{"formula": "W6Mo3Cr3C7N5", "sg": "P1, No. 1", "xc": "PET-OMat-S (machine-learned potential)", "enthalpy of formation [eV atom⁻¹]": -0.20}
{"formula": "Ga3AlN2As2", "sg": "Cm, No. 8", "xc": "DFT (PBEsol)", "enthalpy of formation [eV atom⁻¹]": -0.23}
{"formula": "Ti5V7", "sg": "P-3m1, No. 164", "xc": "DFT (PBEsol)", "enthalpy of formation [eV atom⁻¹]": 0.10}
{"formula": "HgHI", "sg": "P1", "xc": "PBEsol+D3", "remark": "doubtful: it includes the strain energy of another functional's geometry", "enthalpy of formation [eV atom⁻¹]": -0.27}
{"formula": "ZrInSb2", "sg": "Amm2, No. 38", "xc": "SCAN+rVV10", "remark": "doubtful: it includes the strain energy of another functional's geometry", "enthalpy of formation [eV atom⁻¹]": -0.42}
{"formula": "V4Au2CN", "sg": "P-3m1, No. 164", "xc": "DFT (PBEsol)", "enthalpy of formation [eV atom⁻¹]": -0.63}
{"formula": "aluminium thiophosphate", "sg": "C2/m, No. 12", "case": "ultrathin sheet, 1-layer", "xc": "DFT-LDA", "remark": "doubtful: it includes the strain energy of another functional's geometry", "enthalpy of formation [eV atom⁻¹]": -0.65}
{"formula": "HoTlSe2", "sg": "R-3m, No. 166", "xc": "DFT (PBEsol)", "enthalpy of formation [eV atom⁻¹]": -1.30}
{"formula": "SrYAu2Al2", "sg": "Pmn2_1, No. 31", "xc": "DFT (PBEsol)", "enthalpy of formation [eV atom⁻¹]": -0.70}
{"formula": "Au2AsPO8", "sg": "C2, No. 5", "xc": "DFT (PBEsol)", "enthalpy of formation [eV atom⁻¹]": -1.09}
{"formula": "Y3Ga2Sn2", "sg": "C2/m, No. 12", "xc": "r2SCAN meta-GGA", "enthalpy of formation [eV atom⁻¹]": -0.79}
{"formula": "Ga7AlP4As4", "sg": "R3m, No. 160", "xc": "r2SCAN meta-GGA", "enthalpy of formation [eV atom⁻¹]": -0.50}
{"formula": "RbLi2InCl6", "sg": "R-3, No. 148", "xc": "r2SCAN meta-GGA", "enthalpy of formation [eV atom⁻¹]": -1.87}
{"formula": "Mg2Sc2Pd5Pt7", "sg": "I-42m, No. 121", "xc": "DFT (PBEsol)", "enthalpy of formation [eV atom⁻¹]": -0.76}
{"formula": "Pd6Cu2Ge", "sg": "C2/m, No. 12", "xc": "HSE06 hybrid DFT", "remark": "doubtful: it includes the strain energy of another functional's geometry", "enthalpy of formation [eV atom⁻¹]": -0.35}
{"formula": "WMoGe4", "sg": "Cmmm, No. 65", "xc": "r2SCAN+SOC", "enthalpy of formation [eV atom⁻¹]": 0.02}